DFT results

compound & space group & case & functional & remark & result \\
\hline
alpha-alumina & R-3c & Zr-for-Al substitution (Zr(Al)), +1 charge state, 1 × 10²⁰ defects per cm³, excluding phonon scattering by free carriers & HSE06 (partly with r²SCAN force constants) + T-matrix and Boltzmann transport & the same calculation in r2SCAN missed its lab check on dopants that give free carriers & mean phonon-defect scattering rate from the mass change alone (2 THz) 0.52 ns⁻¹; mean phonon-defect scattering rate from the mass change alone (3 THz) 3.9 ns⁻¹; mean phonon-defect scattering rate from the mass change alone (4 THz) 25 ns⁻¹; mean phonon-defect scattering rate from the mass change alone (6 THz) 200 ns⁻¹; mean phonon-defect scattering rate from the mass change alone (8 THz) 81 ns⁻¹; mean phonon-defect scattering rate from the mass change alone (12 THz) 40 ns⁻¹ \\
Ge–O bond cleavage in GeCl(OH)2-OGeH3 (a cluster model of GeO2) by H2O2 in aqueous solution with the reagent's O–O bond left intact & - & plus 3 explicit H2O, etchant conc. 1 M, proceeding associatively & ωB97M-V/SMD//B3LYP-D4 & this method missed its lab check & gas-phase electronic part of the Gibbs energy barrier at 25 °C -36.7 kJ/mol; continuum solvation part of the Gibbs energy barrier at 25 °C 28.3 kJ/mol; zero-point part of the Gibbs energy barrier at 25 °C 4.2 kJ/mol; thermal enthalpy part of the Gibbs energy barrier at 25 °C -0.2 kJ/mol; entropic (-TΔS) part of the Gibbs energy barrier at 25 °C 53.2 kJ/mol \\
amorphous Si2N2O & - & reaction Si-N + HF → Si-F + H-N of one molecule with one Si-N bond, at one 1.73 Å bond picked for a low transition state, with the attacked Si bonded to 3 O and 1 N, and the leaving N to 3 Si at angles of 116° and 123° to the bond & r²SCAN on r²SCAN+rVV10 geometries & barely checked against measurements; a learned potential made the glass; other bonds change too; probably about 0.2 eV too low, to judge by coupled cluster on molecules; the highest of 2 saddles; the attacked bond doesn't fully break & transition-state energy (relative to the free gas and the empty glass) 0.19 eV; activation barrier (from the molecule's lowest state beside the bond) 0.33 eV \\
layered hexagonal phase of GaN with an erbium cation fraction of 4.17%, constrained to stay flat & - & zero pressure, one Ga46Er2N48 SQS & r2SCAN & not checked against measurements & lattice constant a 3.331 Å; lattice constant c 4.747 Å \\
V_O + F near the interface of a-Al2O3 on a-InGaZnO4 & - & depth in a-Al2O3 = 1.2 Å, relative to interface 1 & r2SCAN & one site in one model; shallow levels aren't counted; includes a wider rearrangement of the stack & stable charge across the gap of amorphous InGaZnO4 1 e \\
D019 Mg0.25Cd0.75 & P63/mmc & structure optimized with r2SCAN & r2SCAN & - & mean Fermi velocity 11.6 ×10⁵ m/s \\
neutral K atom interacting with a neutral Ag atom in vacuum & - & lowest-energy state found, with respect to the isolated atoms & scalar-relativistic ωB97M-V & not checked against measurements & interaction energy (0.6 Å apart) 926.9 eV; interaction energy (0.7 Å apart) 543.6 eV; interaction energy (0.8 Å apart) 320.7 eV; interaction energy (0.9 Å apart) 196.5 eV; interaction energy (1 Å apart) 125.3 eV; interaction energy (1.1 Å apart) 82.11 eV \\
interstitial H near the interface of SiO2 with the polar 4H-SiC faces, (0001) and (000-1) & - & 1.0 Å into the 4H-SiC from interface 1, the Si face, (0001), of 4H-SiC against SiO2, bonded to 1 C + 1 Si at charge +1, bonded to 3 Si at charge -1 & TASK & one site in one model; its depth differs with its charge; the same calculation in HSE06 missed its lab check & effective correlation energy U (charge 0) -1.37 eV \\
hydroxylated monoclinic HfO2 (-111) facet with 2.3 terminal OH and 2.3 μ-OH groups per nm² & - & S atom (in ClOS; bonded to O and Cl, and to O of the surface) of reacted SOCl2 (split into ClOS (on Hf and O) and Cl (on Hf)), areal coverage of 0.76 per square nanometer & r²SCAN ΔSCF on r²SCAN+rVV10 geometries & not checked against measurements; other products may be lower & initial-state part of the S 2p3/2 shift (relative to S bonded to O and 2 Cl in gaseous SOCl2) -0.07 eV \\
SiHI on the Ni/Si-terminated (111) surface of NiSi & - & - & rev-vdW-DF2 & - & shortest bond from adsorbate Si to surface Si 2.36 Å; Si-H bond length within the adsorbate 1.50 Å; Si-I bond length within the adsorbate 2.50 Å \\
Pca2₁ Hf0.5Zr0.5O2 & - & +3% biaxial strain relative to the polar phase's (001) plane, lowest-energy orientation for this phase, one Hf16Zr16O64 SQS cell & PBEsol & not checked against measurements & calculated band gap 3.9 eV \\
Mg-substituted wurtzite ZnO (25% cation-site substitution) & - & fully relaxed, one Zn36Mg12O48 SQS, uniform switching through the layered hexagonal (P6_3/mmc) structure & PBEsol & not checked against measurements & switching barrier 74.2 meV per formula unit; energy of the reversed state relative to the start, with the dopants left in place 0.0 meV per formula unit \\
amorphous In-Ga-Zn oxide (In:Ga:Zn = 1:1:2) & - & O atom (bonded to 1 Ga and 2 Zn; to 1 Ga and 3 Zn without the defect; 3.53 Å from the defect) at interstitial H (charge +1; as a hydroxyl; nearest metals Zn at 2.3 Å, Zn at 2.6 Å, Zn at 2.6 Å, In at 2.7 Å and In at 2.8 Å) & HSE06 on r²SCAN geometries & such values missed their lab check; a learned potential made the glass & quadrupole coupling C_Q of ¹⁷O -5.81 MHz \\
low-density amorphous structure of InGaZnO4 at 4.75 grams per cubic centimetre & - & O atom (neighbours Ga at 2.03 Å (which has 5 O), In at 2.09 Å (5 O), In at 2.16 Å (4 O), Zn at 2.21 Å (4 O)), undefected host, quenched structure no. 1, broadening width 1 eV, energies corrected to reproduce the experimental peak in ZnO & r²SCAN with a full core hole & not checked against measurements; a learned potential made the glass & peak cross-section of the O K-edge absorption (1st of 4 peaks) 1.02 Mb; peak cross-section of the O K-edge absorption (2nd of 4 peaks) 0.96 Mb; peak cross-section of the O K-edge absorption (3rd of 4 peaks) 0.70 Mb; peak cross-section of the O K-edge absorption (4th of 4 peaks) 0.38 Mb \\
(110)-oriented silicon in which every top surface atom carries one H atom & - & etch step (*Si)(*SiH)SiF2 + HCl(g) → (*SiH)SiClF2 + *SiH (HCl breaking the Si-Si back bond; once the site has reacted with 1 HF), A_cell = 1.25 nm² & HSE06-D3(BJ)//r²SCAN+rVV10 & its k-points omit Γ, so the gap may be too wide & calculated gap of the thin slab with its surface states (before the step) 2.49 eV; highest occupied level of the slab (before the step, relative to vacuum) -5.75 eV; lowest unoccupied level of the slab (before the step, relative to vacuum) -3.26 eV; calculated gap of the thin slab with its surface states (at the transition state) 2.20 eV; calculated gap of the thin slab with its surface states (with the products adsorbed) 2.55 eV \\
single Cu atom on unsupported pristine single-layer graphene at 6% equibiaxial tensile strain & - & where the atom settles on the sheet & r²SCAN+rVV10 & - & Bader charge of Cu 0.21 e; shortest Cu-C distance 2.08 Å \\